{"formula": "YSc2GaN4", "sg": "P1, No. 1", "case": "P1 ordering, 50% unlike pairs", "xc": "GGA-PBEsol", "remark": "doubtful: it relaxed to a cell whose proportions differ from the given one's by over 8%", "atomic volume [A^3/atom]": 11.7}